Calculated properties

Calculations on trigonal F6NbRb2 (P-3m1) with HSE yield a computed electronic band gap of 2.40 eV.

With r²SCAN, we obtain for orthorhombic Ba3In3Rh2 (Cmcm) an average Bader volume of Ba of 30.2 Å³, an average Bader volume of Rh of 28.8 Å³ and an average Bader volume of In of 31.5 Å³.

Calculations on orthorhombic ordered Cs0.5K0.5Li2Sb (Pmm2) with r2SCAN+rVV10 yield a Sb 5p PDOS per atom integrated over occupied states of 4.9 and an occupied Sb 5p band center relative to the valence band maximum of -1.19 eV.

Calculations on trigonal AuSeTe (P3m1) with r2SCAN+rVV10 yield an average Bader volume of Au of 21.1 Å³, an average Bader volume of Te of 25.6 Å³ and an average Bader volume of Se of 22.7 Å³.

Calculations on tetragonal Al2Co4ScTi (P4/mmm) with r²SCAN yield a formation energy per atom of -0.53 eV atom⁻¹.

With r²SCAN, we obtain for tetragonal EuGe2Ru2 (I4/mmm) an average Bader volume of Eu of 18.9 Å³, an average Bader volume of Ru of 19.2 Å³ and an average Bader volume of Ge of 17.6 Å³.

Calculations on cubic Cl6CrFr2Na (Fm-3m) with r2SCAN+U+rVV10 yield a nearest-neighbour Cr–Cl distance of 2.37 Å, a nearest-neighbour Na–Cl distance of 2.78 Å and a nearest-neighbour Fr–Cl distance of 3.65 Å.

With r2SCAN+U, we obtain for Y2Cr2O7 (I41/a) a formation energy per atom of -2.95 eV atom⁻¹.

With r2SCAN+rVV10, we obtain for monoclinic As2Sb4Se3 (C2/m) a Sb 5s PDOS at EF (states/eV/Sb atom) of 0.004, a Sb 5p PDOS at EF (states/eV/Sb atom) of 0.052, an As 4s PDOS at EF (states/eV/As atom) of 0.006, an As 4p PDOS at EF (states/eV/As atom) of 0.018 and a Se 4p PDOS at EF (states/eV/Se atom) of 0.014.

With r2SCAN+U, we obtain for CaMnO(BO3) (Pnma) a Pugh's ductility index (B/G) of 2.00, a speed of longitudinal sound waves of 7.49 km/s, a S-wave velocity VS of 4.10 km/s, a mean sound velocity vm of 4.57 km/s, a Debye temperature of 613 K and a glass limit of κ_lat of 1.8 W/m-K.

With r²SCAN, we obtain for tetragonal InNd2Ni2 (P4/mbm) an Im ε_inter at ħω = 0.5 eV of 91, an Im ε_inter at ħω = 0.75 eV of 60, an Im ε_inter at ħω = 1 eV of 34, an Im ε_inter at ħω = 1.25 eV of 25, an Im ε_inter at ħω = 1.5 eV of 26 and an Im ε_inter at ħω = 2 eV of 19.

With r²SCAN, we obtain for orthorhombic NbSi (Cmcm) a CIE 1976 lightness of 77, a redness (a*) of -1, a CIELAB b* (+ yellow, − blue) of 5 and a C* (CIELAB color) of 5.